Relaxed structures from a DFT study of Au on B's site at the B core of the 90° Shockley partial in BAs (F-43m)

They can include metastable forms and reference structures, such as a clean host or a free molecule. Learned potentials proposed many of the starting structures, and made any amorphous part.

The defect in the dipole's cell (As288AuB287, charge +2), relaxed in r2SCAN:
576
Lattice="16.5858 -16.6472 0.0114 18.557 16.6472 -0.0169 0 0 13.5337" pbc="T T T"
As 17.313 -14.201 0.02
B 19.221 -13.483 0.019
As 13.288 -11.449 0.019
As 19.143 -11.415 0.014
B 15.239 -10.743 0.019
B 21.058 -10.69 0.009
As 9.289 -8.674 0.022
As 15.212 -8.663 0.017
As 21.038 -8.641 0.008
B 11.272 -7.984 0.007
B 17.168 -7.967 0.015
As 17.196 -5.893 0.015
As 22.992 -5.915 0.004
B 24.937 -5.262 0.02
B 13.301 -5.194 0.015
B 19.156 -5.2 0.01
B 7.269 -5.124 0.017
As 24.969 -3.21 0.03
As 13.408 -3.114 0.017
As 19.243 -3.127 0.011
As 6.963 -3.028 0.007
B 3.181 -2.414 0.022
B 15.4 -2.42 0.014
B 21.21 -2.447 0.001
As 15.591 -0.344 0.023
B 0.964 0.361 0.028
B 17.572 0.352 0.005
B 6.616 0.508 0.043
As 17.799 2.424 0.009
As 29.993 2.374 0.017
As 12.062 2.524 0.018
B 25.824 3.017 0.037
B 19.788 3.121 0.006
B 31.933 3.123 0.011
B 13.999 3.163 0.007
As 25.85 5.138 0.018
As 14.074 5.216 0.008
As 19.891 5.197 0.007
B 27.841 5.848 0.008
B 16.019 5.896 0.005
B 21.876 5.881 0.01
As 10.25 7.974 -0.006
As 16.05 7.957 0.006
As 21.906 7.97 0.007
B 12.19 8.63 0.015
B 17.991 8.657 0.003
B 23.88 8.665 0.013
As 12.182 10.671 0.032
As 17.97 10.728 0.001
As 23.852 10.77 0.006
B 14.103 11.368 -0.004
B 19.907 11.435 0.001
As 19.812 13.512 -0.001
B 15.934 14.177 -0.008
B 26.909 -2.586 0.11
Au 9.259 -2.188 0.067
As 2.96 -0.324 0.058
B 11.601 0.518 0.265
As 27.213 -0.59 0.413
B 9.937 0.511 0.926
As 29.487 -0.56 1.544
As 9.297 2.552 1.524
B 7.352 5.975 1.647
As 14.401 -14.217 1.711
B 16.325 -13.5 1.713
As 16.234 -11.43 1.709
As 22.023 -11.372 1.696
B 12.26 -10.793 1.711
B 18.168 -10.727 1.708
As 12.251 -8.688 1.709
As 18.141 -8.658 1.705
As 23.93 -8.643 1.68
B 8.298 -7.954 1.712
B 14.224 -7.981 1.713
B 20.08 -7.957 1.702
B 25.875 -8.007 1.696
As 25.876 -5.978 1.706
As 14.259 -5.891 1.717
As 20.104 -5.895 1.702
As 8.311 -5.819 1.708
B 10.352 -5.225 1.712
B 16.236 -5.199 1.711
B 22.052 -5.217 1.698
As 22.122 -3.151 1.699
As 4.185 -3.091 1.731
As 16.33 -3.119 1.717
B 29.7 -2.586 1.696
B 24.071 -2.492 1.715
B 12.517 -2.399 1.742
B 18.309 -2.425 1.703
As 18.495 -0.352 1.692
As 24.242 -0.407 1.683
B 20.494 0.344 1.668
B 33.219 0.346 1.683
B 14.703 0.356 1.725
As 14.903 2.433 1.702
As 20.749 2.414 1.691
As 3.614 2.471 1.705
B 28.868 2.981 1.705
B 16.866 3.123 1.701
B 22.784 3.079 1.693
B 5.485 3.229 1.695
B 11.168 3.275 1.676
As 28.828 5.119 1.698
As 16.965 5.194 1.698
As 22.861 5.172 1.698
As 11.195 5.292 1.688
B 24.862 5.839 1.718
B 13.137 5.92 1.696
B 18.928 5.891 1.697
As 13.154 7.961 1.705
As 18.963 7.967 1.696
As 24.882 7.963 1.705
B 15.086 8.648 1.697
B 20.923 8.666 1.697
As 15.068 10.704 1.697
As 20.901 10.749 1.695
B 16.988 11.415 1.693
B 22.856 11.469 1.702
As 16.907 13.483 1.687
B 18.813 14.202 1.692
As 18.601 16.292 1.696
B 27.806 -5.325 1.755
As 27.799 -3.297 1.799
As 10.581 -3.191 1.81
B 6.122 -2.325 1.76
As 12.739 -0.308 1.765
B 3.932 0.397 1.761
As 26.738 2.315 1.777
As 5.995 -0.227 1.857
B 26.196 0.284 1.94
As 9.842 -0.254 3.014
B 8.333 3.282 3.249
B 9.429 -2.321 3.294
As 32.268 -0.386 3.342
B 23.309 0.307 3.345
B 30.229 0.308 3.316
As 8.324 5.305 3.312
As 17.319 -14.201 3.403
B 19.226 -13.482 3.408
As 13.283 -11.457 3.401
As 19.144 -11.419 3.399
B 15.236 -10.749 3.401
B 21.061 -10.707 3.395
As 9.285 -8.684 3.405
As 15.213 -8.669 3.402
As 21.036 -8.656 3.392
B 11.272 -7.998 3.413
B 17.168 -7.971 3.399
B 22.969 -7.978 3.379
As 11.308 -5.906 3.421
As 17.198 -5.896 3.4
As 22.978 -5.94 3.388
B 24.919 -5.319 3.391
B 13.292 -5.186 3.42
B 19.155 -5.2 3.395
B 7.311 -5.105 3.402
As 24.933 -3.3 3.397
As 30.636 -3.214 3.408
As 19.241 -3.13 3.393
As 7.295 -2.972 3.381
B 3.163 -2.421 3.415
B 15.403 -2.414 3.427
B 21.2 -2.444 3.388
As 21.359 -0.368 3.372
As 2.95 -0.333 3.414
As 15.571 -0.338 3.442
B 0.977 0.361 3.388
B 11.789 0.385 3.425
B 17.577 0.354 3.409
As 17.803 2.425 3.393
As 23.717 2.366 3.414
As 29.961 2.382 3.378
As 12.025 2.469 3.369
As 6.45 2.573 3.388
B 13.975 3.134 3.388
B 19.795 3.118 3.386
B 31.921 3.112 3.379
As 25.843 5.13 3.436
As 14.062 5.2 3.388
As 19.896 5.196 3.387
B 27.839 5.837 3.398
B 16.011 5.885 3.388
B 21.881 5.881 3.388
B 10.247 5.959 3.373
As 16.045 7.95 3.387
As 10.252 7.987 3.386
As 21.915 7.975 3.386
B 12.194 8.63 3.4
B 17.987 8.652 3.387
B 23.891 8.679 3.392
As 12.188 10.664 3.421
As 17.967 10.723 3.385
As 23.886 10.791 3.386
B 14.1 11.378 3.396
B 19.901 11.429 3.386
As 19.805 13.503 3.385
B 15.93 14.178 3.377
As 13.408 -3.091 3.455
B 26.828 -2.597 3.507
B 25.813 3.009 3.478
B 6.906 0.575 3.68
As 26.515 -0.593 3.812
B 8.556 0.553 4.38
As 24.231 -0.565 4.928
As 9.182 2.516 4.917
B 33.21 0.344 5.045
B 7.364 5.956 5.03
As 14.385 -14.221 5.09
B 16.316 -13.508 5.094
As 16.23 -11.436 5.093
As 22.03 -11.381 5.088
B 12.285 -10.767 5.099
B 18.164 -10.733 5.091
As 12.268 -8.681 5.098
As 18.137 -8.665 5.089
As 23.936 -8.651 5.065
B 8.291 -7.967 5.096
B 14.233 -7.975 5.096
B 20.075 -7.966 5.084
B 25.874 -7.992 5.086
As 25.876 -5.961 5.096
As 14.268 -5.892 5.101
As 20.096 -5.908 5.085
As 8.294 -5.844 5.092
B 27.809 -5.311 5.123
B 16.243 -5.198 5.095
B 22.039 -5.24 5.079
B 10.286 -5.144 5.081
As 22.093 -3.191 5.079
As 4.215 -3.117 5.083
As 16.348 -3.122 5.103
As 10.319 -3.027 5.071
B 24.03 -2.579 5.074
B 29.657 -2.51 5.087
B 6.155 -2.362 5.079
B 12.367 -2.356 5.126
B 18.322 -2.424 5.092
As 29.474 -0.415 5.055
As 18.506 -0.35 5.093
B 3.83 0.379 5.113
B 14.586 0.368 5.141
B 20.483 0.35 5.072
As 14.887 2.436 5.089
As 20.735 2.42 5.083
As 3.624 2.467 5.084
B 16.861 3.12 5.081
B 22.752 3.1 5.085
B 28.949 3.085 5.097
B 5.506 3.223 5.086
B 11.123 3.167 5.054
As 11.173 5.228 5.06
As 16.963 5.194 5.08
As 22.849 5.184 5.085
As 28.878 5.172 5.087
B 13.119 5.893 5.079
B 18.928 5.887 5.079
B 24.846 5.86 5.102
As 13.146 7.943 5.087
As 18.963 7.963 5.078
As 24.873 7.968 5.089
B 15.083 8.632 5.079
B 20.922 8.658 5.079
As 15.071 10.687 5.078
As 20.902 10.74 5.075
B 16.988 11.413 5.076
B 22.854 11.448 5.076
As 16.912 13.486 5.072
B 18.821 14.201 5.075
As 18.616 16.292 5.057
As 27.797 -3.278 5.16
As 5.784 -0.28 5.159
As 12.502 -0.267 5.233
As 26.984 2.348 5.166
B 27.527 0.305 5.328
As 8.666 -0.269 6.4
B 9.125 -2.325 6.674
As 21.44 -0.376 6.729
As 32.345 -0.38 6.746
B 23.49 0.308 6.701
B 30.406 0.303 6.715
As 23.756 2.376 6.746
B 8.337 3.254 6.651
As 8.319 5.282 6.713
B 10.247 5.941 6.749
As 17.317 -14.204 6.785
B 19.226 -13.49 6.783
As 13.289 -11.454 6.789
As 19.147 -11.42 6.78
B 15.239 -10.746 6.787
B 21.062 -10.695 6.772
As 9.284 -8.678 6.79
As 15.215 -8.667 6.785
As 21.041 -8.644 6.773
B 11.262 -7.975 6.778
B 17.169 -7.969 6.783
B 22.979 -7.964 6.759
As 11.288 -5.868 6.764
As 17.2 -5.895 6.783
As 22.994 -5.916 6.771
B 24.938 -5.263 6.787
B 7.257 -5.167 6.783
B 13.28 -5.182 6.783
B 19.159 -5.2 6.779
As 24.97 -3.211 6.797
As 30.635 -3.23 6.761
As 7.186 -3.078 6.773
As 13.368 -3.096 6.782
As 19.25 -3.127 6.779
B 3.206 -2.423 6.788
B 15.381 -2.416 6.781
B 21.215 -2.446 6.77
As 2.97 -0.334 6.821
As 15.583 -0.341 6.789
B 0.971 0.356 6.792
B 6.729 0.402 6.827
B 17.567 0.353 6.771
As 17.796 2.424 6.775
As 29.991 2.374 6.784
As 6.479 2.495 6.763
As 12.063 2.547 6.786
B 25.823 3.017 6.804
B 19.786 3.12 6.773
B 31.933 3.12 6.779
B 14 3.171 6.774
As 25.848 5.136 6.785
As 14.075 5.222 6.774
As 19.89 5.195 6.773
B 27.839 5.846 6.776
B 16.019 5.899 6.772
B 21.873 5.878 6.777
As 10.252 7.972 6.759
As 16.051 7.96 6.772
As 21.905 7.964 6.774
B 12.19 8.631 6.781
B 17.992 8.658 6.769
B 23.875 8.658 6.78
As 12.182 10.671 6.798
As 17.972 10.729 6.768
As 23.857 10.755 6.772
B 14.102 11.368 6.762
B 19.909 11.433 6.767
As 19.828 13.509 6.766
B 15.93 14.176 6.758
B 26.909 -2.586 6.876
B 11.606 0.561 7.056
As 27.213 -0.59 7.18
B 9.952 0.562 7.744
As 29.486 -0.56 8.311
As 9.323 2.539 8.282
As 23.933 -8.649 8.444
B 10.289 -5.131 8.43
As 10.329 -3.017 8.361
As 24.243 -0.407 8.45
B 20.494 0.345 8.433
B 33.218 0.344 8.447
B 5.495 3.211 8.436
B 11.175 3.301 8.447
B 7.356 5.966 8.403
As 16.906 13.483 8.449
B 18.811 14.2 8.45
As 14.4 -14.219 8.476
B 16.324 -13.502 8.476
As 16.235 -11.432 8.474
As 22.029 -11.385 8.45
B 12.258 -10.792 8.477
B 18.168 -10.729 8.47
As 12.248 -8.684 8.469
As 18.143 -8.659 8.47
B 8.293 -7.96 8.483
B 14.222 -7.979 8.476
B 20.082 -7.957 8.465
B 25.876 -8.008 8.461
As 25.876 -5.979 8.472
As 14.255 -5.888 8.472
As 20.106 -5.896 8.468
As 8.293 -5.834 8.471
B 27.806 -5.325 8.521
B 16.234 -5.197 8.473
B 22.054 -5.218 8.464
As 22.125 -3.151 8.466
As 4.232 -3.099 8.484
As 16.329 -3.118 8.469
B 29.699 -2.586 8.463
B 24.073 -2.492 8.482
B 6.193 -2.354 8.504
B 12.413 -2.355 8.457
B 18.31 -2.424 8.465
As 18.495 -0.351 8.456
As 12.737 -0.284 8.531
B 3.937 0.384 8.519
B 14.703 0.363 8.493
As 26.738 2.315 8.544
As 14.902 2.439 8.469
As 20.748 2.414 8.457
As 3.622 2.462 8.464
B 28.867 2.981 8.473
B 16.866 3.125 8.468
B 22.783 3.079 8.46
As 28.827 5.12 8.466
As 16.965 5.196 8.464
As 22.859 5.171 8.465
As 11.203 5.304 8.457
B 24.86 5.838 8.486
B 13.141 5.93 8.464
B 18.928 5.892 8.464
As 13.158 7.966 8.471
As 18.964 7.967 8.463
As 24.878 7.959 8.473
B 15.088 8.652 8.464
B 20.923 8.665 8.463
As 15.07 10.706 8.463
As 20.905 10.748 8.461
B 16.989 11.416 8.458
B 22.86 11.462 8.464
As 18.599 16.29 8.456
As 27.799 -3.297 8.566
As 5.998 -0.257 8.607
B 26.196 0.284 8.707
As 9.848 -0.23 9.792
B 8.324 3.279 9.99
B 21.06 -10.707 10.148
B 22.97 -7.98 10.141
As 11.294 -5.863 10.126
As 13.387 -3.084 10.146
B 3.156 -2.423 10.149
B 9.412 -2.287 10.085
As 21.359 -0.368 10.138
As 32.269 -0.387 10.108
B 23.309 0.307 10.112
B 30.229 0.308 10.083
B 0.969 0.361 10.148
As 29.961 2.382 10.144
As 12.026 2.479 10.135
As 6.433 2.584 10.14
B 31.921 3.112 10.144
As 8.324 5.306 10.078
B 10.248 5.963 10.141
B 19.9 11.428 10.149
As 19.801 13.502 10.137
B 15.93 14.178 10.141
As 17.316 -14.201 10.165
B 19.221 -13.481 10.161
As 13.282 -11.456 10.165
As 19.142 -11.418 10.159
B 15.236 -10.749 10.164
As 9.284 -8.678 10.171
As 15.213 -8.669 10.164
As 21.036 -8.656 10.153
B 11.262 -7.974 10.158
B 17.168 -7.971 10.161
As 17.197 -5.897 10.161
As 22.978 -5.941 10.153
B 24.919 -5.32 10.158
B 13.285 -5.174 10.166
B 19.155 -5.201 10.159
B 7.309 -5.096 10.172
As 24.934 -3.3 10.165
As 30.636 -3.214 10.174
As 19.24 -3.13 10.157
As 7.288 -2.962 10.181
B 15.394 -2.409 10.164
B 21.2 -2.443 10.153
As 2.936 -0.333 10.163
As 15.576 -0.335 10.202
B 11.794 0.396 10.207
B 17.58 0.355 10.174
As 17.804 2.426 10.158
As 23.717 2.367 10.181
B 25.814 3.01 10.246
B 13.977 3.138 10.158
B 19.796 3.119 10.152
As 25.844 5.132 10.203
As 14.063 5.204 10.155
As 19.896 5.197 10.153
B 27.839 5.84 10.167
B 16.012 5.887 10.155
B 21.881 5.882 10.155
As 10.251 7.989 10.154
As 16.046 7.951 10.154
As 21.914 7.975 10.154
B 12.194 8.631 10.168
B 17.987 8.653 10.154
B 23.892 8.681 10.16
As 12.188 10.664 10.188
As 17.966 10.723 10.15
As 23.884 10.793 10.154
B 14.1 11.378 10.162
B 26.829 -2.597 10.275
B 6.849 0.586 10.399
As 26.516 -0.593 10.579
B 8.495 0.596 11.064
As 10.51 -3.084 11.676
As 24.23 -0.565 11.695
As 9.178 2.575 11.69
As 22.018 -11.363 11.846
As 12.265 -8.67 11.849
As 23.934 -8.648 11.831
B 20.075 -7.967 11.848
B 10.318 -5.153 11.841
B 22.038 -5.241 11.844
As 22.091 -3.192 11.845
As 4.156 -3.111 11.831
B 24.029 -2.579 11.841
B 6.063 -2.329 11.83
As 29.476 -0.415 11.822
B 33.209 0.344 11.811
B 20.484 0.35 11.839
As 3.603 2.479 11.843
B 16.864 3.12 11.849
B 5.481 3.249 11.835
B 11.13 3.172 11.825
As 11.174 5.236 11.83
As 16.964 5.194 11.847
B 13.121 5.894 11.848
B 18.928 5.887 11.846
B 7.36 5.958 11.792
As 18.962 7.962 11.845
B 15.084 8.633 11.846
B 20.921 8.658 11.846
As 15.07 10.688 11.845
As 20.896 10.74 11.841
B 16.988 11.414 11.841
B 22.846 11.455 11.839
As 16.911 13.486 11.836
B 18.82 14.203 11.834
As 18.614 16.294 11.822
As 14.385 -14.22 11.855
B 16.316 -13.506 11.858
As 16.229 -11.434 11.858
B 12.284 -10.76 11.858
B 18.164 -10.732 11.854
As 18.136 -8.663 11.854
B 8.297 -7.952 11.867
B 14.233 -7.971 11.855
B 25.873 -7.992 11.854
As 25.876 -5.96 11.864
As 14.265 -5.888 11.852
As 20.094 -5.909 11.85
As 8.303 -5.816 11.858
B 27.81 -5.311 11.891
B 16.241 -5.198 11.854
As 27.798 -3.278 11.927
As 16.338 -3.122 11.853
B 29.659 -2.51 11.854
B 12.451 -2.365 11.868
B 18.316 -2.424 11.851
As 18.506 -0.35 11.858
As 5.725 -0.245 11.902
B 3.788 0.395 11.868
B 14.6 0.366 11.907
As 26.985 2.348 11.933
As 14.891 2.435 11.856
As 20.736 2.421 11.85
B 22.754 3.102 11.852
B 28.951 3.085 11.864
As 22.851 5.187 11.852
As 28.879 5.173 11.853
B 24.849 5.864 11.87
As 13.146 7.944 11.855
As 24.877 7.976 11.856
As 12.53 -0.274 11.99
B 27.528 0.306 12.095
As 8.493 0.034 13.067
B 8.314 3.272 13.426
B 22.977 -7.962 13.527
As 11.315 -5.888 13.531
As 30.638 -3.23 13.529
As 21.439 -0.376 13.496
As 32.348 -0.379 13.514
B 23.489 0.308 13.468
B 30.408 0.303 13.483
As 23.756 2.376 13.513
As 6.425 2.569 13.526
As 8.309 5.302 13.486
B 10.245 5.94 13.518
